compound; case; theory; result
gaseous Ge(OH)⁻; triplet, anion of: hydroxogermanium; ωB97X-D3(BJ); d(Ge–O) 1.896 Å
second intermediate in the aqueous cleavage of the Ge-O bond of GeCl(OH)2-OGeH3 (a cluster model of GeO2) by F⁻; "3 further explicit waters, etchant at 1 mol/L, associative path; at this point: adduct"; B3LYP-D4/C-PCM; "Ge–O(leaving group) distance 1.836 Å; new-bond length d(Ge–F) 1.841 Å; new bond–leaving group bond angle 95 deg"
first intermediate in the aqueous cleavage of the Ge-O bond of GeH3-OH by HF; "3 further explicit waters, etchant at 1 mol/L, associative path; at this point: adduct"; B3LYP-D4/C-PCM; "Ge–O(leaving group) distance 1.951 Å; new-bond length d(Ge–F) 2.157 Å; new bond–leaving group bond angle 173 deg"
first transition state in the aqueous cleavage of the Ge-O bond of Ge(OH)3-OGe(OH)3 (a cluster model of GeO2) by HF2⁻ with NH4⁺; "3 further explicit waters, etchant at 1 mol/L, its parts already together, associative path; at this point: Ge-F forms"; B3LYP-D4/C-PCM; "Ge–O(leaving group) distance 1.766 Å; magnitude of the imaginary vibrational frequency 117 cm^-1; length of the forming Ge–F bond 2.402 Å; angle between the incoming and leaving groups at the reaction center 82 deg"
the first intermediate in the aqueous cleavage of the Ge-O bond of GeF3-OGe(OH)3 (a cluster model of GeO2) by F⁻; "3 further explicit waters, etchant at 1 mol/L, associative path; at this point: adduct"; B3LYP-D4/C-PCM; Ge–O(leaving group) distance 1.765 Å
fourth intermediate in the aqueous cleavage of the Ge-O bond of Ge(OH)2F-OGe(OH)3 (a cluster model of GeO2) by HF; "3 further explicit waters, etchant at 1 mol/L, associative path; at this point: adduct"; B3LYP-D4/C-PCM; Ge–O(leaving group) distance 1.840 Å
second transition state in the aqueous cleavage of the Ge-O bond of Ge(OH)F2-OGe(OH)3 (a cluster model of GeO2) by H2O2 (keeping its O-O bond); "3 further explicit waters, etchant at 1 mol/L, associative path; at this point: Ge-O forms"; B3LYP-D4/C-PCM; "Ge–O(leaving group) distance 1.791 Å; magnitude of the imaginary vibrational frequency 66 cm^-1; length of the forming Ge–O bond 2.651 Å; angle between the incoming and leaving groups at the reaction center 73 deg"
the second intermediate in the aqueous cleavage of the Ge-O bond of Ge(OH)3-OSiH3 (a cluster model of SiGe's oxide) by H3PO4; "3 further explicit waters, etchant at 1 mol/L, associative path; at this point: adduct"; B3LYP-D4/C-PCM; Ge–O(leaving group) distance 2.034 Å
first transition state (TS1) in the aqueous reaction of H2O with Ge(OH)2F-OGe(OH)3 (GeO2 model cluster, Ge-O bond cleavage); "3 further explicit waters, in pure water, associative path; at this point: Ge-O forms"; B3LYP-D4/C-PCM; "Ge–O(leaving group) distance 1.760 Å; magnitude of the imaginary vibrational frequency 86 cm^-1; length of the forming Ge–O bond 2.799 Å; angle between the incoming and leaving groups at the reaction center 82 deg"
the third transition state in the aqueous cleavage of the Ge-O bond of Ge(OH)3-OGeH3 (a cluster model of GeO2) by HF; "3 further explicit waters, etchant at 1 mol/L, associative path; at this point: Ge-O breaks"; B3LYP-D4/C-PCM; "Ge–O(leaving group) distance 2.800 Å; magnitude of the imaginary vibrational frequency 42 cm^-1"
the first intermediate in the aqueous cleavage of the Ge-O bond of GeF3-OSiH3 (a cluster model of SiGe's oxide) by HF2⁻; "3 further explicit waters, etchant at 1 mol/L, associative path; at this point: adduct"; B3LYP-D4/C-PCM; Ge–O(leaving group) distance 1.768 Å
the first intermediate in the aqueous cleavage of the Ge-O bond of Ge(OH)3-OGe(OH)3 (a cluster model of GeO2) by HF2⁻ with NH4⁺; "3 further explicit waters, etchant at 1 mol/L, its parts already together, associative path; at this point: adduct"; B3LYP-D4/C-PCM; "Ge–O(leaving group) distance 1.935 Å; new-bond length d(Ge–F) 1.856 Å; new bond–leaving group bond angle 179 deg"
third transition state in the aqueous cleavage of the Ge-O bond of Ge(OH)2F-OSiH3 (a cluster model of SiGe's oxide) by H3PO4; "3 further explicit waters, etchant at 1 mol/L, associative path; at this point: Ge-O breaks"; B3LYP-D4/C-PCM; "Ge–O(leaving group) distance 2.570 Å; magnitude of the imaginary vibrational frequency 76 cm^-1"
aqueous GeH3-OH; before any attack on the bond shown by the dash; B3LYP-D4/C-PCM; Ge–O(leaving group) distance 1.828 Å
GeO2 model cluster Ge(OH)3-OGe(OH)3 at the third transition state of its germanium–oxygen bond cleavage by HBr in aqueous medium; "3 further explicit waters, etchant at 1 mol/L, its parts already together, associative path; at this point: Ge-O breaks"; B3LYP-D4/C-PCM; "Ge–O(leaving group) distance 2.362 Å; magnitude of the imaginary vibrational frequency 77 cm^-1"
first intermediate in the aqueous cleavage of the Ge-O bond of Ge(OH)F2-OGe(OH)3 (a cluster model of GeO2) by water; "3 further explicit waters, in pure water, associative path; at this point: adduct"; B3LYP-D4/C-PCM; Ge–O(leaving group) distance 1.770 Å
GeO2 model cluster Ge(OH)3-OGe(OH)3 at the third transition state of its germanium–oxygen bond cleavage by HF in aqueous medium; "3 further explicit waters, etchant at 1 mol/L, associative path; at this point: Ge-O breaks"; B3LYP-D4/C-PCM; "Ge–O(leaving group) distance 2.639 Å; magnitude of the imaginary vibrational frequency 39 cm^-1"